Computed values

Au2CoSc3 (P4/mmm), on the lattice of Sc3CoPd2 / BLYP / computed bandgap energy 0.00 eV
PbZnO3 (R-3) / QSGW / computed bandgap energy 2.20 eV